First-principles data

r2SCAN+rVV10 gives TaVSbTe6 (P-31c) a volume of 30 Å³/atom.
HSEsol predicts that AgHg2Si2F13 (P-1) has a net moment of 0.0 μB/atom.
r2SCAN gives Mn2Pd (Immm) a density of 8.12 g/cm³, a cohesive energy of 3.87 eV/atom and a states at Fermi level of 0.591 per eV per atom.
r2SCAN gives Mn4Rh2GaSi (P-4m2) a density of 8.09 g/cm³, an energy above competing phases of 3 meV/atom, a cohesive energy of 4.41 eV/atom and a states at Fermi level of 0.29 per eV per atom.
r2SCAN+rVV10 gives Mn4Fe3Sb3 (R3m) a density of 7.20 g/cm³, an energy above competing phases of 52 meV/atom, a cohesive energy of 3.80 eV/atom and a states at Fermi level of 0.51 per eV per atom.
HSE06 predicts that Ni16CoFe6Si7O40 (Imm2) has a calculated least direct gap of 2.50 eV.
the RPA on formation and cohesion (on r2SCAN's orbitals) gives marcasite FeTe2 (Pnnm) a formation energy by the RPA of -0.23 eV per atom and a cohesive energy by the RPA of 3.12 eV per atom. Experimentally, it has a formation enthalpy of -17.2 kcal/mol (298 K) and a cohesive energy of 3.02 eV per atom (atomization enthalpy at 298 K, from formation enthalpy).
r2SCAN predicts that Y8Si (C2/m) has a largest atomic moment of 0.58 μB, a magnetisation of 0.01 T and a size of the spin polarisation at Fermi level of 5 %.